First-principles data

Crystal & Space group & System & Method & Remark & E$_{surf}$ [J/m²] \\
\hline
Si$_2$C (disilicon carbide) & I4$_1$/amd, tetragonal & (110) face, 6.9 Å thin film & non-SCC DFTB (tight binding) & - & 1.81 \\
Ti4Ni2P3 & Amm2 & (010) surface, 5.4 Å film & PBEsol & - & 2.50 \\
(11$\bar{2}$0)-oriented Fe$_3$Ga$_2$ surface & R$\bar{3}$m, rhombohedral & 6.1 Å thin film & HSE06 & doubtful: it includes the strain energy of another functional's geometry & 1.33 \\
RuPt8 & I4/mmm & (110) surface, 11.7 Å film & PBEsol & - & 2.12 \\
(11$\bar{2}$0)-oriented TaWN$_2$ surface & P3m1, trigonal & 4.5 Å thin film & MACE-MPA-0 (machine-learned potential) & doubtful: the cells may differ in a second way, such as a distortion that only some of them made, so their differences needn't come from the stated change & 1.31 \\
(010)-oriented LaYIrGa surface & Amm2, orthorhombic & 6.2 Å thin film & HSE06 & doubtful: it includes the strain energy of another functional's geometry & 1.00 \\
(110)-oriented Y$_2$CoAl surface & P4/mmm, tetragonal & 4.8 Å thin film & r2SCAN & - & 1.29 \\
HfZrTa2Si2 & I4mm & (100) surface, 3.8 Å film & r2SCAN & - & 2.54 \\
(100)-oriented Ag$_3$Sn surface & I4/mmm, tetragonal & 8.4 Å thin film & PBEsol & - & 0.93 \\
(10$\bar{1}$1)-oriented Rh$_3$Sn$_4$ surface & R$\bar{3}$m, rhombohedral & 10.5 Å thin film & PBEsol & - & 1.08 \\
(110)-oriented Ca$_3$PbH$_2$ surface & Cmcm, orthorhombic & 13.9 Å thin film & PET-MAD-S 1.6 (machine-learned potential) & - & 0.80 \\
(100)-oriented CoPtNi$_2$ surface & I4/mmm, tetragonal & 3.6 Å thin film & PBEsol+SOC & - & 2.51 \\
(100)-oriented Zr$_2$TiGa$_2$ surface & P4/mbm, tetragonal & 10.5 Å thin film & PBEsol & - & 2.27 \\
(100)-oriented Ba$_4$Sr$_4$Ca$_5$ surface & I4/m, tetragonal & 7.4 Å thin film & AM05 & doubtful: it includes the strain energy of another functional's geometry & 0.57 \\
(10$\bar{1}$0)-oriented MgCd$_2$S$_3$ surface & P$\bar{3}$m1, trigonal & 9.8 Å thin film & r2SCAN & - & 1.03 \\
TiPdZnAl & F-43m & (110) surface, 8.7 Å film & PBEsol & - & 1.51 \\
(110)-oriented CuAlGe surface & F$\bar{4}$3m, cubic & 10.1 Å thin film & r2SCAN & - & 1.09 \\
(110)-oriented InAu$_2$Sb surface & P4/mmm, tetragonal & 5.6 Å thin film & PET-MAD-S 1.6 (machine-learned potential) & - & 0.45 \\
(100)-oriented YMnPdSi$_2$ surface & I$\bar{4}$m2, tetragonal & 6.0 Å thin film & PET-OMat-S (machine-learned potential) & - & 1.57 \\
(0001)-oriented MoPt$_3$Ni$_3$ surface & P6$_3$/m, hexagonal & 10.7 Å thin film & vdW-DF2 & doubtful: it includes the strain energy of another functional's geometry & 1.09 \\
(100)-oriented Ca$_3$PdZn$_8$ surface & C2/m, monoclinic & 13.1 Å thin film & r2SCAN+D3(BJ)-ATM & - & 1.03 \\
AgInSe$_2$ (silver indium diselenide) & P3m1, trigonal & (11$\bar{2}$0) face, 4.3 Å thin film & r2SCAN & - & 0.20 \\
Zn$_2$SiO$_4$ (zinc silicate) & I$\bar{4}$2m, tetragonal & (100) face, 9.4 Å thin film & HSE06 & doubtful: it includes the strain energy of another functional's geometry & 0.91 \\
(10$\bar{1}$0)-oriented YRhZn surface & P$\bar{6}$2m, hexagonal & 12.2 Å thin film & MACE-MPA-0 (machine-learned potential) & - & 1.22 \\
(11$\bar{2}$0)-oriented TiCo$_2$P$_2$ surface & P$\bar{3}$m1, trigonal & 5.4 Å thin film & r2SCAN & - & 2.07 \\
WSb2S & C2/m & (010) surface, 6.4 Å film & r2SCAN+SOC & doubtful: it includes the strain energy of another functional's geometry & 0.88 \\
(001)-oriented Pb$_3$SeTe$_2$ surface & Immm, orthorhombic & 13.4 Å thin film & LAK & - & 0.23 \\
(11$\bar{2}$0)-oriented SrRhAs surface & P6$_3$/mmc, hexagonal & 4.2 Å thin film & PET-OMat-S (machine-learned potential) & - & 0.81 \\
YRhPdIn & F-43m & (110) surface, 7.0 Å film & HISS & doubtful: it includes the strain energy of another functional's geometry & 1.15 \\
(010)-oriented Sc$_3$P$_2$ surface & Pnma, orthorhombic & 5.6 Å thin film & r2SCAN+D3(BJ)-ATM & - & 1.92 \\
VRu3 & Pm-3m & (111) surface, 6.5 Å film & PBEsol & - & 2.68 \\
(10$\bar{1}$0)-oriented Zr$_3$Rh$_2$NiGa$_3$ surface & P$\bar{6}$2m, hexagonal & 12.3 Å thin film & r2SCAN & - & 2.08 \\